Simulation summary

[rev-vdW-DF2] amorphous SiO2 with 4.1 OH/nm², band of the O-H stretch of hydrogen-bonded OH bonded to Si (the lower in wavenumber of 2 such; one mode per cell) at the reacting site before the step O-H* + (O)2Hf(C5H5)(NMe2)* → (O)3Hf(C5H5)* + HNMe2 (earlier: HfCp(NMe2)3 binds at O-H and loses NMe2 as HNMe2, then the grafted group loses NMe2 as HNMe2 to another O-H), 1.5 nm² supercell (remark: not checked against measurements; one small patch, and a learned potential made the glass): absolute IR intensity A per cell (E-field perpendicular to the surface) = 0.1 km/mol